At the EV93 level, the PtAu (100) surface in Cmmm (5.6 Å thick film) shows a vacuum work function of 4.43 eV.
According to r²SCAN, a (0001) surface slab of Ru2Co5 (roughly 14 Å in thickness, a {111} face of the cubic parent, outermost ruthenium substituted with iron) has a vacuum work function of 4.72 eV.
According to PBEsol, the Au3InSb2 (110) surface in I4/mmm (5.6 Å thick film) has a vacuum work function of 4.55 eV.
According to PBEsol, the (100) surface of Ag5Se2S in Imm2 (8.8 Å film) (remark: doubtful: the cells may differ in a second way, such as a distortion that only some of them made, so their differences needn't come from the stated change) has a vacuum work function of 5.28 eV.